DFT results

[DFT (PBEsol)] PbVO₂ (space group R3̄m, No. 166): volume = 14 Å³ per atom